Calculated properties

- (101) surface of α-cristobalite SiO₂ with 4.9 Q³ silanols/nm², band of the bend of OH bonded to Hf and Si (the lower in wavenumber of 2 such; one mode per cell) at the reacting site before the step Hf-O-H* + InMe3 → Hf-O-InMe2* + CH4 (earlier: HfCl4 binds at O-H and loses Cl as HCl, then H2O replaces the grafted group's Cl with OH, releasing HCl (three times)), 1.6 nm² cell: r2SCAN+rVV10 (remark: less sure, as it couples to atoms that were held) relative weight of the specified vibration in the band 63 %